formula & symmetry & system & theory & remark & result & experimental value \\
\hline
Sc$_3$As$_2$Se & Immm & - & r²SCAN+SOC & - & heat of formation -1.75 eV/atom & - \\
MgTe & F$\bar{4}$3m & lattice parameters set to MnTe values & QSGW & - & calculated bandgap energy 4.52 eV & unstrained MgTe (zincblende, F-43m): band gap 3.4 eV (direct, low temperature) \\
ordered MgSe$_{0.5}$Te$_{0.5}$ & I$\bar{4}$2d & biaxial ε$_∥$ = +1.2%, (001) plane & PBE0-1/3+SOC & - & calculated bandgap energy 4.14 eV & - \\
Ge7C3 & Imm2 & - & r2SCAN meta-GGA & - & lowest Γ-point phonon frequency excluding acoustic modes (imaginary reported as negative) 65.95 cm-1 & - \\
TaV3N4 & Cmm2 & on the lattice of TaNb3N4 & r2SCAN meta-GGA & - & calculated bandgap energy 0.00 eV & - \\
BaSrCd$_2$F$_8$ & Cm & - & GGA-PBEsol & - & harmonic average of the effective mass of holes over crystal directions 2.771 m₀; ω$_{max}$(Γ) of the simulation cell 447.8 cm-1 & - \\
MgZn4SSe4 & R3m & at 4.5 GPa & r2SCAN meta-GGA & without LO-TO splitting & highest phonon wavenumber at q = 0 (without LO–TO splitting) 368 cm-1 & - \\
La$_2$RhSe & R$\bar{3}$m & - & MACE-MPA-0 (machine-learned potential) & - & Hill shear modulus 20.38 GPa; Young's modulus E in the Hill approximation 54.77 GPa; C11 82.50 GPa; C12 44.41 GPa; C13 44.53 GPa; C33 94.78 GPa & - \\